Compound	Space group	System	Theory	Remark	Result
gaseous Fe(C4H6)(CO)2	-	name: (butadiene)dicarbonyliron	G0W0@ωB97X-D3(BJ)//ωB97X-D3(BJ)	not checked against measurements; a ground state's spin is unsure	IE of occupied level 25, numbered from the top with degenerate levels merged 23.0 eV; IE of occupied level 26, numbered from the top with degenerate levels merged 25.7 eV; IE of occupied level 27, numbered from the top with degenerate levels merged 34.8 eV
slab of Ge(110) whose top-layer atoms are each capped with one H	-	etch step (*Ge)(*GeH)2Ge• + C2F6(g) → (*Ge)(*GeH)2GeF + CF3(CF2)(g) (the dangling bond taking F from C2F6), computational cell spanning 1.36 nm² in the surface plane	rev-vdW-DF2//r2SCAN+rVV10	not checked against measurements	adsorption energy ΔE_ads of the unreacted species (more negative = more strongly bound) -0.18 eV; relative energy of the separated products (separated reactants = 0) 0.52 eV; reaction energy from separated reactants to adsorbed products 0.29 eV; E_des of the gaseous product 0.23 eV
α-As2Te3	No. 12	Ba_As, at the 4i position with 3 Te nearest neighbours at 2.67 Å on average	DD-RSH-CAM	-	shortest Ba–Te bond length, q = +1 3.33 angstrom; off-centre displacement of the Ba atom at charge +1 0.63 angstrom; shortest Ba–As bond length, q = -1 3.30 angstrom; off-centre displacement of the Ba atom at charge -1 0.88 angstrom
thermal ALD of Mo on Mo(321) using Mo(CO)6 and O2	-	doses: 10 Pa for 2 s then 100 Pa for 10 s, with 5 s purges	a mean-field microkinetic model on optB88-vdW//rev-vdW-DF2 (worse than guessing on published processes)	this model missed its lab check; the growth of metal is probably false, as such processes give oxides; every site acts as a step edge in the model; the model has no sink for the precursor's carbon, so any that stays limits growth; saturation is unsure, as dense layers rebuild the surface; unlimited, CVD-like growth from an endless supply of gas, with solid C favoured	net GPC (Mo, 400 °C) 9000 atoms/nm²
cubic Sc2O3	-	Al_Sc, 8a site, CN = 6 (O), d_avg = 2.12 Å	r2SCAN with HSE06 band edges	-	most positive stable charge 2 e
Ta on free-standing pristine 1L 1H-MoS2 under +6% biaxial strain (tensile)	-	-	rev-vdW-DF2 on r2SCAN+rVV10 geometries	the same calculation in r2SCAN+rVV10 missed its lab check; the top is a crossing of two electronic states	penetration transition-state energy vs. free atom -4.83 eV
adsorbed atomic H on (10-15)-oriented ruthenium precovered with 1.8 × 10¹⁴ EtCp ligands/cm²	-	1.69 nm² of surface per periodic cell	optB88-vdW//rev-vdW-DF2	the same calculation in rev-vdW-DF2 missed its lab check on clean surfaces; the clean surface's cell may differ in width	change in E_ads with respect to the pristine surface (positive = less strongly bound) 0.01 eV
HfZrO4	No. 7	Al_Hf, net spin moment: 1 μB for charge 0, 0 μB for charge -1	HSE06 + one-dimensional multiphonon theory	the same atoms are lower as another defect; the host also self-traps holes; from an extrapolated curve; near or past the s-wave limit, so it only shows fast capture; such values missed their lab check badly, and real capture can be far faster	hole-capture cross section of the -1 charge state at 300 K, direct multiphonon process 2.2e-13 cm²; hole-capture cross section of the -1 charge state at 150 K, direct multiphonon process 4.7e-13 cm²; hole-capture cross section of the -1 charge state at 450 K, direct multiphonon process 1.4e-13 cm²; hole capture coefficient Cp at 300 K by direct multiphonon capture, initial charge state -1 1.6e-06 cm³/s; Ea(σp) near 300 K, q = -1 before capture -0.03 eV
reaction H2O* + O* → 2 OH* on Al/Cu-terminated η2-CuAl(001) (axes b < c < a)	-	-	harmonic transition-state theory on rev-vdW-DF2	this method missed its lab check on barriers	log₁₀(k1/s⁻¹), forward step, per site with θ = 1 for each adsorbed reactant, T = 200 °C 11.5; log₁₀(k1/s⁻¹), forward step, per site with θ = 1 for each adsorbed reactant, T = 300 °C 11.7; log₁₀(k1/s⁻¹), forward step, per site with θ = 1 for each adsorbed reactant, T = 400 °C 11.8; base-10 logarithm of the per-site reverse rate constant in s⁻¹ at 300 °C and unit coverages 4.6
W(110) + 0.9 F nm⁻² (terrace)	-	etch step *WO + *F → WOF(g) (the W is an adatom, and takes F from the terrace), simulation cell with a 1.13 nm² cross-section parallel to the surface	r2SCAN+rVV10	not checked against measurements; a higher saddle may lie on the way; the saddle may be that of another motion	Ea 0.30 eV; reverse reaction barrier with the products still adsorbed 1.24 eV
reaction H2* → 2 H* on Al/Rh-terminated RhAl(110) precovered with 15.8 Al per nm²	-	1.01 nm² of surface per periodic cell	optB88-vdW//rev-vdW-DF2	not checked against measurements; the surface itself rearranges	reaction energy with each species adsorbed separately -0.38 eV
alpha-quartz GeO2	P3121	interstitial H, net spin 1 μB at charge 0 and 0 μB at charge -1	r2SCAN meta-GGA	one charge is never the lowest (negative U); one vibration describes it poorly; from an extrapolated curve; such values missed their lab check	Huang–Rhys factor in charge state -1, starting from the geometry of charge state 0 51
bixbyite Y2O3	-	Si_Y–Al_Y pair, charge +1, on the Y site with 6 O at 2.28 Å and the Y site with 6 O at 2.25 to 2.33 Å, atom: O with 1 Si at 1.66 Å and 2 Y at 2.42 to 2.47 Å, 1.7 Å from the defect	PBEsol ΔSCF on r2SCAN geometries	such values missed their lab check	O 1s core-level shift relative to the perfect crystal 0.70 eV
amorphous mixed oxide of indium, gallium and zinc in the atomic proportions 1:1:4	-	Zn atom (bonded to 4 O; 3.98 Å from the defect) at an O vacancy (charge +2; the missing O was bonded to 4 Zn; nearest metals Zn at 1.9 Å, Zn at 2.0 Å, Zn at 2.2 Å, Zn at 2.5 Å and Zn at 3.4 Å)	r2SCAN meta-GGA	such values missed their lab check; a learned potential made the glass; includes a lasting rearrangement of the glass	⁶⁷Zn quadrupolar coupling constant C_Q 49.5 MHz; EFG asymmetry parameter η 0.86
C-doped InAlP2 (P-4m2, 6.25% of Al sites substituted, 6.8×10²⁰ cm⁻³)	-	chemically ordered alloy, supercell of neutral dopants, lattice constants from undoped r2SCAN, m dopant site, SOC not included	TASK on r2SCAN geometries	not checked against measurements; another form is close in energy, and other methods may prefer it	electron–dopant coupling strength (RMS matrix element × cell volume, Δk = 1.11 Å⁻¹, 0.14 eV from the CB edge) 73 eV Å³
c-BN	-	B_i, net spin moment: 0 μB for charge +3, 1 μB for charge +2	HSE06 hybrid DFT	one charge is never the lowest (negative U); one vibration describes it poorly; from an extrapolated curve; such barriers missed their lab check, and real ones can be far lower	Eb,n (classical, CC diagram, q = +3 before capture) 0.01 eV; electron capture barrier from Marcus theory (initial charge state +3) 0.02 eV; activation barrier for capture of a hole at charge +2, Marcus model 0.04 eV
amorphous Y2Si2O7	-	reaction Si-O + NH3 → Si-NH2 + H-O of one molecule with one Si-O bond, at one 1.61 Å bond picked for a low transition state, with the attacked Si bonded to 4 O, and the leaving O to 1 Si and 2 Y at angles of 120° and 130° to the bond	PBE0-D3(BJ) on r2SCAN+rVV10 geometries	barely checked against measurements; a learned potential made the glass; other bonds change too; probably about 0.2 eV too low, to judge by coupled cluster on molecules; the search is unsure in glasses with a metal; includes the molecule's move from another atom, where it may react more easily; the attacked bond doesn't fully break; a higher saddle may lie on the way	barrier height from the molecule's lowest-energy configuration adjacent to the bond 1.47 eV
corundum (Al2O3)	-	F_O–C_Al pair, charge +1, spin 1/2, about C1 symmetry, nucleus: O with 1 C at 1.39 Å and 3 Al at 1.97 to 2.19 Å, 1.39 Å from the atom with the most spin	PBEsol on HSE06 geometries	-	¹⁷O Fermi contact term -10.6 MHz; A_dip(¹⁷O) (A∥ = A_iso + 2A_dip) -13.6 MHz; ¹⁷O quadrupolar coupling constant CQ -8.42 MHz; Voronoi atomic spin population ρ 0.074 electrons
Ga3AlP4	No. 215	As_Al, chemically ordered alloy	HSE06 hybrid DFT	-	shortest As–P bond length, q = +2 2.34 angstrom; off-centre displacement of the As atom at charge +2 0.01 angstrom; shortest As–P bond length, q = -1 2.38 angstrom; off-centre displacement of the As atom at charge -1 0.99 angstrom
amorphous hydrogenated silicon-rich nitride (SiN:H) with 13 atomic percent hydrogen (simulation cell Si52N56H16)	-	reaction Si-H + HBr → Si-Br + H2 of one molecule with one Si-H bond, typical Si–H bond (1.48 Å), Si coordinated by 1 H + 2 N + 1 Si, leaving H bonded to 1 Si	r2SCAN+rVV10	the glass is a bond-switching model	theoretical HOMO–LUMO gap at Γ of the initial molecule-free cell 2.65 eV; theoretical supercell band gap at Γ in the product state 2.66 eV
low-cristobalite SiO2 (101) facet terminated by single silanols at 4.9/nm²	-	C atom (in C6H17N3Zr; bonded to 2 H, N and Zr) of the adsorbed product of the step O-Zr(NMe2)3* + O → O-Zr(NMe2)2(NMeCH2)* + OH (earlier: Zr(NMe2)4 binds at O-H and loses NMe2 as HNMe2), surface coverage 0.61 nm⁻²	r2SCAN on r2SCAN+rVV10 geometries	the product may have lower forms; less sure, as electrons probably drifted into a level that the hole pulls down	Bader charge of C with the core hole (hole charge included) -0.77 e; local spin magnetic moment on C in the core-hole state 0.13 Bohr magnetons; Bader electrons gained by the adsorbate upon core-hole creation (overestimates the charge transfer) 0.11
gas-phase abstraction Nb((CH3)3CN)(N(CH3)2)3 + CH3 → Nb((CH3)3CN)(CH3NCH2)(N(CH3)2)2 + CH4	-	-	ωB97X-D3(BJ)	-	reacting C-H bond length in reactant 1 1.11 angstrom; Mayer bond order of the first reactant's reacting carbon–hydrogen bond 0.95; Nb Hirshfeld charge (first reactant) 0.78 e; Hirshfeld atomic charge of the carbon at the reaction centre in the first reactant -0.07 e
GaP	No. 216	primary knock-on gallium atom, single 27.1 eV recoil along [-1 0.15 0.55] in a 144-atom cell at 0 K, 4-fold P coordination, launched 46° from the vector to a bonded neighbour, initial line of flight passing 1.1 Å from the P atom 4.4 Å ahead	r2SCAN meta-GGA	not checked against measurements	max. PE over trajectory frames (perfect lattice taken as zero) 19.36 eV
polar Pca2₁ phase of Hf0.5Zr0.5O2 with 6.25 cat.% Mg and compensating vacancies on 3.12% of O sites	-	epitaxially strained to the (111) plane of the polar phase at 0% biaxial strain, in its own lowest-energy orientation, single Hf15Zr15Mg2O62 SQS	r2SCAN+rVV10	-	mean net Bader charge of Mg 1.77 e; mean net Bader charge of Hf 2.72 e; mean net Bader charge of Zr 2.69 e; mean net Bader charge of O -1.37 e
zinc-blende InP	F-43m	C on P's site next to interstitial H, charge 0, atom: C with 1 H at 1.11 Å and 3 In at 2.22 Å, part of the defect	HSE06 ΔSCF on r2SCAN geometries	such values missed their lab check; one k-point can split like atoms by about 0.3 eV	C 1s binding energy minus that of carbon substituting for phosphorus in charge state -1 0.38 eV
HBr-treated amorphous InGaZnO4 (bare before treatment, 12.0 HBr/nm² adsorbed)	-	simulation cell with a 1.16 nm² cross-section parallel to the surface	r2SCAN+rVV10	a rebuilt layer, which a real surface needn't reach; from a provisional projection; one patch of a glass that a learned potential made	bond-averaged ICOHP before surface treatment for the retained back bonds to oxygen of a raised surface indium atom binding 3 added Br -2.35 eV; ⟨ICOHP⟩ of intact In–O back bonds after modification (lifted surface In carrying 3 added Br) -2.62 eV
a Si dangling bond (backed by three O) near the interface of SiO2 on Si0.75Ge0.25(110) strained to Si	-	4.3 Å into the amorphous SiO2 from interface 2, total charge 0, reaction: Si-F + H2O → Si-OH + HF	HSE06 hybrid DFT	one path at one site in one model; not checked against measurements	forward reaction barrier 1.26 eV; reverse barrier 0.76 eV; reaction energy 0.50 eV
reactant-side complex (gas-phase oxidative addition, RuCl2(CO)2 + H2O → RuH(OH)Cl2(CO)2)	-	calculated as a singlet	PW6B95-D3(BJ)//ωB97X-D3(BJ)	not checked against measurements	ΔH_298 with respect to the isolated reactants -104.6 kJ/mol
HfSiO4	No. 141	H_i–Al_Si pair, q = 0	r2SCAN meta-GGA	such values missed their lab check	initial-state O 1s core-level binding energy shift relative to the pristine crystal for an atom 2.9 Å from the defect center 0.03 eV; initial-state Si 2p core-level binding energy shift relative to the pristine crystal for an atom 2.9 Å from the defect center 0.09 eV; initial-state O 1s core-level binding energy shift relative to the pristine crystal for an atom 3.3 Å from the defect center -0.04 eV; initial-state O 1s core-level binding energy shift relative to the pristine crystal for an atom 3.4 Å from the defect center 0.07 eV; initial-state O 1s core-level binding energy shift relative to the pristine crystal for an atom 4.9 Å from the defect center 0.23 eV
the gas-phase oxidative addition Mo(CH2CHCHCH2)2 + SiH2Cl2 → Mo(CH2CHCHCH2)2(SiH2Cl)Cl	-	-	PBE0-D3(BJ)//ωB97X-D3(BJ)	the same calculation in ωB97M-V missed its lab check on activation energies	singlet TS enthalpy at 298 K with respect to the isolated reactants (step 2 of 2) -107.1 kJ/mol
TaSi2	No. 180	bound O–vacancy pair, with the vacancy on the Ta site,, O at a site neighboring 3 Si	r2SCAN meta-GGA	-	minimum O-Si distance 1.75 angstrom; O–vacancy distance (vacancy on the nearest ideal Ta site) 1.35 angstrom
the reaction Ta(CH3)3Cl2* → Ta(CH3)3Cl* + Cl* on Al-terminated Al3Ta(110) precovered with 3.6 CH3CH(CH2)CH3 per nm²	-	1.4 nm² cell	harmonic transition-state theory on rev-vdW-DF2	this method missed its lab check on clean surfaces' barriers; the barrier may be too high, as the path starts above the reactants' lowest state; the saddle has no imaginary mode on a rigid slab; the layer rearranges into a higher form than its reference, and a lower one may exist; may be too fast, as any rise to the separated fragments isn't counted	lg(k_fwd/s⁻¹) at 200 °C 3.0; lg(k_fwd/s⁻¹) at 300 °C 4.8; lg(k_fwd/s⁻¹) at 400 °C 6.1; log10 of the reactive sticking coefficient at 300 °C, neglecting site blocking by the layer -9.2